Calculated properties

## Ag2CdSiSe3S in Pc, (032) surface
r2SCAN meta-GGA results
surface energy: 0.3 J/m²

## Rh5W in P-62m
r2SCAN, from the Fermi surface results
mean plasma frequency: 5.12 eV

## InBiO2 (10-11) in P63/mmc
r2SCAN meta-GGA results
surface energy: 0.8 J/m²

## I-WCu2Se4
r2SCAN, static, by perturbation theory results
largest static d for like polarisations: 53.08 pm/V
powder-averaged static d: 38.85 pm/V